antifluorite Li2Te in Fm-3m
functional: PBE
directionally averaged hole effective mass (harmonic mean): 0.461 m₀

wurtzite ZnO
functional: PBE
formation energy: -1.4 eV atom⁻¹
lab value: formation enthalpy -83.7 kcal/mol, or -1.81 eV/atom (zincite, 298 K)

tetragonal HfGeO4 in I41md
functional: PBEsol
directionally averaged hole effective mass (harmonic mean): 1.702 m₀
Voigt–Reuss–Hill shear modulus: 103.0 GPa
Young's modulus (Voigt–Reuss–Hill average): 266.9 GPa
highest Γ-point phonon frequency of the simulation cell: 831.1 cm^-1
E_mix (ref. GeO2 and HfO2, both P42/mnm): 84.81 meV per atom
Poisson's ratio (Voigt–Reuss–Hill average): 0.296

rhombohedral NaNCO in R3m
functional: WC
CBM effective mass: 0.66 m₀